Task: estimate the r²SCAN result for calcium ferrite-type CaAl2O4.
Answer: r2SCAN-calculated ε_inf 3.34